Simulation summary

## amorphous InGaZnO4 of low density (4.75 g/cm³), Zn atom (bonded to 4 O; 3.63 Å from the defect) at interstitial H (charge -1; as a hydroxyl; nearest metals Zn at 2.5 Å, Zn at 2.5 Å, Zn at 3.2 Å, Ga at 3.6 Å and In at 3.6 Å)
DFT (r2SCAN) results
remark: not checked against measurements; a learned potential made the glass; metals trap two of the electrons, and in HSE06 such forms are almost never as stable as charge +1; without the cell's charged background, about 0.2 eV higher per unit of positive charge; with the core hole its sign may differ
Zn 1s binding energy shift without final-state effects, relative to the Zn average in the defect-free film: -0.54 eV
initial-state contribution to the Zn 1s binding energy shift, referenced to the same atom with no defect present: -0.02 eV